r2SCAN molecular dynamics run on Si(111), with one H on each top Si atom, then modified (H replaced by Cl: 5.2 per nm²), recoil ejection of Cl from the surface, kick along the outward normal to the Cl atom, which has 1 Cl-Si bond to the surface and is outermost, 1.15 nm² cell at 0 K, one trajectory after a recoil of 4.949 eV finished: vertical rise Δz of Cl at 10.27 fs = 0.51 angstrom, vertical rise Δz of Cl at 22.85 fs = 1.03 angstrom, vertical rise Δz of Cl at 38.25 fs = 1.54 angstrom, vertical rise Δz of Cl at 58.05 fs = 2.03 angstrom, vertical rise Δz of Cl at 84.45 fs = 2.53 angstrom